First-principles data

compound & symmetry & system & method & remark & result \\
\hline
SiO$_2$(101) (α-cristobalite, 4.9 single silanols/nm²) & - & band of the torsion of OH bonded to Si (mixed with the torsion of NH2 bonded to N; 3 modes per cell) at the reacting site after the step O-MoCl4* + N2H4 → O-MoCl3(NHNH2)* + HCl (earlier: MoCl5 binds at O-H and loses Cl as HCl), cell covering 1.6 square nanometres & PBEsol & such values missed their lab check in r2SCAN+rVV10; the product may have lower forms; less sure, as it couples to atoms that were held & mean harmonic wavenumber weighted by IR intensity 584 cm⁻¹ \\
Cl2 adsorbed on fluorinated monoclinic ZrO2(-111), with 18.0 F per nm² & - & coverage 0.75 per nm², intact & rev-vdW-DF2//r²SCAN+rVV10 & not checked against measurements; the surface is metastable, as it has a lower form & E$_{ads}$ (negative for stable adsorption) -0.28 eV \\
β-ZrF$_4$(100) with one additional formula unit of ZrF$_4$ & - & reaction Zr(CF3COO)3* + F* + CF3COOH(g) → Zr(CF3COO)4* + HF(g) at the added Zr atom (originally bonded to 6 F), simulation cell with a 1.54 nm² cross-section parallel to the surface & HSE06-D3(BJ)//r²SCAN+rVV10 & not checked against measurements; a state may be metastable & reaction energy ΔE for taking up the ligand 0.27 eV \\
gaseous CuF(hfac) & - & name: fluoro(hexafluoroacetylacetonato)copper & ωB97M-V//ωB97X-D3(BJ) & - & C(2p) character of the hole left by vertical ionisation 54 %; O(2p) character of the hole left by vertical ionisation 39 %; rms radius of the hole orbital for vertical ionization 1.7 Å \\
Si diffusion along the Σ5 (310)[001] symmetric tilt grain boundary in fcc Al & - & - & PBEsol & the same calculation in r2SCAN missed its lab check & activation energy for migration of the Si–vacancy pair on Al sites along [001] 0.43 eV; activation energy for migration of the Si–vacancy pair on Al sites along [1$\bar{3}$0] 0.76 eV; activation energy for migration of the Si interstitial or interstitialcy along [001] 0.33 eV; activation energy for migration of the Si interstitial or interstitialcy along [1$\bar{3}$0] 0.73 eV \\
tetragonal HfSiO$_4$ & I4$_1$/amd, #141 & vanadium on the Hf site, charge +1, atom: Si with 4 O at 1.62 to 1.66 Å, 3.5 Å from the defect & HSE06 ΔSCF on r²SCAN geometries & such values missed their lab check; the frozen core may make Si's shifts 10 to 20% too large & Si 2p BE shift vs. pristine crystal 0.41 eV \\
Si dangling bond (backed by three Si) with added SH near the interface of SiO2 on Si0.75Ge0.25(001) strained to Si & - & 0.8 angstroms inside the Si$_{0.75}$Ge$_{0.25}$ from interface 2 & HSE06 & one site in one model; its depth differs with its charge & integrated spin density in charge state 0 0.00 Bohr magnetons \\
amorphous phase of In-Ga-Zn-O with 4:1:1 cation stoichiometry & - & metal atom (of those within 4 Å) whose 1s level changes most at an O vacancy (charge +2) & HSE06 ΔSCF on r²SCAN geometries & not checked against measurements; a learned potential made the glass; most sites include a lasting rearrangement of the glass & In 3d binding energy shift scatter (1σ, 22 sites where the selected atom is In) 0.37 eV \\
Ge(111):H with one H on every atop site & - & band of the antisymmetric C-H stretch of CH3 bonded to N (the lower in wavenumber of 2 such; 9 modes per cell) at the reacting site after the step Ge-H* + Hf(NMe2)4 → Ge-Hf(NMe2)3* + HNMe2, cell covering 1.2 square nanometres & rev-vdW-DF2 & the product may have lower forms & mean harmonic wavenumber weighted by IR intensity 2909 cm⁻¹ \\
amorphous phase of In-Ga-Zn-O with 2:1:2 cation stoichiometry & - & O atom (bonded to 1 In and 2 Ga; 3.09 Å from the defect) at an O vacancy holding one H (charge +1; as H on metal; the missing O was bonded to 2 Ga and 1 Zn; nearest metals Ga at 1.7 Å, Zn at 2.1 Å, Ga at 2.8 Å, Zn at 2.9 Å and In at 3.4 Å) & r²SCAN & such values missed their lab check; a learned potential made the glass; includes a lasting rearrangement of the glass & ¹⁷O C_Q 5.40 MHz; quadrupole asymmetry parameter η 0.39 \\
amorphous GaZnO_x (Ga/Zn = 5/1) & - & Ga atom (bonded to 4 O at 1.77 to 1.88 Å), quenched structure 3, no defects & r²SCAN & such values missed their lab check; a learned potential made the glass & gallium-71 quadrupolar coupling C_Q -25.0 MHz; quadrupole asymmetry parameter η 0.30 \\
gas-phase dissociation Ti(NMe2)3(SMe) → Ti(NMe2)3 + SMe & - & - & ωB97M-V//ωB97X-D3(BJ) & not checked against measurements & BDE(0 K) 3.23 eV \\
a 6-layer stack of BN in Ab Bc Ab Bc Ca Ab stacking & - & sites lettered from the bottom, anions in capitals & optB86b-vdW & not checked against measurements & VBM relative to the vacuum level above -5.576 eV; E$_C$ − E$_{vac}$,top -1.548 eV \\
monoclinic (P21/c) Hf0.25Zr0.75O2 with Sr on 6.25% of the cation sites and compensating vacancies on 3.12% of the O sites & - & stress-free, one quasi-random Zr23Hf7Sr2O62 cell & r²SCAN+rVV10 & - & mean Bader charge on Sr atoms 1.60 e; mean Bader charge on Zr atoms 2.67 e; mean Bader charge on Hf atoms 2.72 e; mean Bader charge on O atoms -1.35 e \\
individual Co adatom on Mo(110) at +1.5% (tensile) in-plane biaxial strain & - & - & r²SCAN+rVV10 & functionals disagree on its spin & adatom–Mo bond length (shortest) at the most stable site 2.38 Å; Δz from the clean surface's topmost atom, at the most stable binding site 1.74 Å; net atomic charge from Bader analysis at the most stable site -0.29 e; abs(μ$_{spin}$) on the adatom (Hirshfeld, lowest site) 1.98 Bohr magnetons \\
the reaction CH3CH2OH* → CH2CH2OH* + H* on Ir(111) precovered with 7.8 Cl per nm² & - & 1.03 nm² cell & harmonic transition-state theory on optB88-vdW//rev-vdW-DF2 & the same calculation in rev-vdW-DF2 missed its lab check on clean surfaces' barriers; the layer rearranges into a higher form than its reference, and a lower one may exist; the barrier may be too high, as the path starts above the reactants' lowest state; the search may have missed a lower arrangement of the layer & log10 of the rate constant of the forward reaction in s⁻¹ at 200 °C -3.4; log10 of the rate constant of the forward reaction in s⁻¹ at 300 °C -0.9; log10 of the rate constant of the forward reaction in s⁻¹ at 400 °C 1.0; common logarithm of the rate constant of the back reaction in s⁻¹ per site, at 300 °C and unit coverages 8.6 \\
reaction 7 AlH3(N(CH3)3)(g) + 4 Ti(CH3)Cl3(g) → Al3Ti(s) + 3 TiCl4(g) + 4 AlH2(CH3)(g) + 7 N(CH3)3(g) + 13/2 H2(g) & - & - & ωB97M-V with measured sublimation enthalpies and rev-vdW-DF2's formation energy of the solid & this method missed its lab check & enthalpy change of the reaction at 298 K 2.52 eV \\
HfO2 & Pca21 & Si on Hf's site next to interstitial O, charge -2, at a 3-fold site of O, C1 symmetry, local vibrational mode: the 2nd highest of 3 found about its light atoms, mostly of atoms other than the defect's Si and O & PBEsol at r²SCAN's lattice & its lab check passed, but had no case like this; may lie within the host's longitudinal optical band & ω$_{harm}$ 809 cm⁻¹ \\
rutile cell of 16 TiO$_2$ formula units with 1 Ti replaced with Lu and 1 H inserted interstitially & - & lowest in energy of the arrangements tried, cell shape and volume relaxed, space group P1 & r²SCAN+rVV10 & not checked against measurements; the rutile cell can't hold a distortion that may lower it & effective number of nearest neighbors around Lu 6; maximum Lu displacement from the ideal position 0.02 Å; maximum O displacement from the ideal position 0.23 Å; mean distance between hydrogen and its coordinating neighbours 0.980 Å; d$_{min}$ of H bonds 0.980 Å; effective number of nearest neighbors around H 1 \\
amorphous In-Ga oxide (In:Ga = 2:1) & - & O atom (bonded to 3 In and 1 Ga; 3.09 Å from the defect) at an O vacancy (charge +2; the missing O was bonded to 2 In and 1 Ga; nearest metals Ga at 2.6 Å, In at 2.6 Å, In at 2.8 Å, In at 3.2 Å and In at 3.4 Å) & r²SCAN & such values missed their lab check; a learned potential made the glass; includes a lasting rearrangement of the glass & ¹⁷O C_Q 3.04 MHz; quadrupole asymmetry parameter η 0.77 \\
amorphous phase of In-Ga-Zn-O with 3:2:1 cation stoichiometry & - & Ga atom (neighbours O at 1.80, 1.89 and 1.90 Å; nearest metal Zn at 2.66 Å; 1.83 Å from the defect) with the most spin in its sphere at an O vacancy with one H 3.4 Å away (charge 0; as H on metal; the missing O was bonded to 1 Ga and 3 Zn; the metals nearest to the vacant site are Zn at 1.7 Å, Ga at 1.8 Å, Zn at 2.0 Å, In at 3.2 Å and Ga at 3.5 Å) & LAK on r²SCAN geometries & not checked against measurements; a learned potential made the glass; the isotropic part lacks core polarization; this form is never the stable one in HSE06 & isotropic hyperfine parameter for ⁶⁹Ga 1687 MHz; ⁶⁹Ga hyperfine tensor principal component with the smallest absolute value 1607 MHz; principal ⁶⁹Ga hyperfine coupling constant of intermediate magnitude 1611 MHz; largest-magnitude principal value of the ⁶⁹Ga hyperfine tensor 1843 MHz \\
aqueous Y-O scission with OH⁻ as the etching species (Y(OH)F(H$_2$O)-OY(OH)$_2$(H$_2$O) cluster for Y$_2$O$_3$) & - & explicit solvation by 3 extra waters, 1 molar etchant, hydrolytic mechanism & ωB97M-V/C-PCM//B3LYP-D4 & this method missed its lab check; includes the metal's uptake of water; the metal may hold too few waters; forms with a further bridge, which can be much lower, were left out & ΔG‡ (Y–O cleavage, 25 °C, vs. separated reactants) -125.8 kJ/mol; Gibbs energy ΔG of the post-reactive complex relative to the reactants at infinite separation (25 °C) -123.9 kJ/mol \\
cubic Mo$_3$Si & Pm$\bar{3}$n, #223 & In on the Si site, rich limits from the elemental reference phases or the onset of spontaneous vacancy formation, neglecting secondary compound phases & optB86b-vdW on r²SCAN geometries & not checked against measurements & dissolution energy of In from bulk In (Mo-rich) 0.87 eV; dissolution energy of In from bulk In (Si-rich) 2.09 eV \\
Mg-doped m-Hf$_{0.25}$Zr$_{0.75}$O$_2$ (P21/c), 3.12 cat% Mg, with 1.56% compensating O vacancies & - & zero stress, one Zr$_{24}$Hf$_7$MgO$_{63}$ special quasirandom structure (SQS) & r²SCAN & not checked against measurements & orientationally averaged ε$_∞$ 4.71 \\